Computed values

[r²SCAN] monoclinic ZrTi₂GeO₈ (Cm, monoclinic), neutral native titanium interstitial, 36-atom host supercell: largest displacement of a host atom = 0.664 Å
[rVV10] trigonal Hf₃ZrS₅Se₃ (P3m1, trigonal), neutral sulfur-on-selenium antisite defect (site 2 of 3), supercell size: 36 atoms, reference: pure elements: E_f = -0.6 eV
[r²SCAN] orthorhombic Mo₂RhNi (Pmmm, orthorhombic), (110) face, 8.8 Å thin film: avg. NN distance rNN = 2.572 Å, film thickness t from the outermost nuclear positions = 6.588 Å, separation of the closest pair of atoms = 2.543 Å
[SOGGA] BaSrCuGe, (112̄0)-oriented film, ≈9-Å-thick layer with the outermost Ba substituted by La, indices in the ordered crystal's lattice basis: DOS within ~0.2 eV of EF = 0.892 states/eV per atom, spin polarization near the Fermi level = 3.06 %, largest local magnetic moment (spin contribution) = 0.042 μB
[GGA-PBEsol] SnGe8C (R3m), (11-20) surface, 7.9 Å film: work function = 4.5 eV
[vdW-DF2] monoclinic MgAg₈Sn₂ (C2/m, monoclinic), (110) face, 7.9 Å thin film: work function = 4.2 eV
[r2SCAN+rVV10+SOC] trigonal WTi₂SiC₄ (P3m1, trigonal), (112̄0) face, 8.1 Å thin film: work function = 4.0 eV
[HSE] trigonal SrMg₅P₄ (P3̄m1, trigonal), (112̄0) face, 4.2 Å thin film: ionisation energy = 4.8 eV